Computed values

RbErS2 (R-3m), at 2 GPa by DFT (PBEsol) → largest single-site spin moment (m_max) 2.715 μB